## pseudomorphic gold on a bare TiC (100) surface
r2SCAN+rVV10 results
remark: this method missed its lab check on wetting
energy change per atom on transferring metal from its unstrained bulk to monolayer 1 (negative when it wets): 0.58 eV
energy per atom to add ML 2, referenced to strain-free bulk metal: -0.49 eV
energy per atom to add ML 3, referenced to strain-free bulk metal: 0.11 eV
excess surface energy of the monolayer-covered substrate over the bare substrate, bulk-metal reference: 0.99 J/m^2
first-layer binding energy per atom with respect to isolated gas-phase atoms (positive if bound): 3.24 eV